{"compound": "Ge(100)-(2×1) with one OH and one H coadsorbed on each dimer in a non-alternating arrangement along the row", "system": "Br atom (no bond to the surface; accepting 2 H bonds from O) of reacted HBr (split into Br (with no bond to the surface) and H (on O)), 0.78 nm⁻² coverage", "method": "r²SCAN on r²SCAN+rVV10 geometries", "remark": "other products may be lower", "Bader charge of Br (ground state) [e]": -0.70, "Bader charge of Br (with the core hole, counting its charge) [e]": 0.03, "adsorbate's gain of Bader electrons with the core hole (which overstates the charge transfer)": 0.27}
{"compound": "CoAl intermetallic", "space_group": "Pm3̄m, No. 221", "system": "Brᵢ migration, highest-energy transition state of 3D migration, Br with 2 Co and 3 Al neighbors, host Al off-site", "method": "r2SCAN", "remark": "run without spin, though r2SCAN would give the crystal moments", "Bader charge of Br [e]": -1.17, "Bader volume of Br [Å³]": 16.6}